{"compound": "Sc4BSe3 (01-15) surface", "space_group": "R-3m, no. 166", "method": "r2SCAN", "work function φ [eV]": 2.95}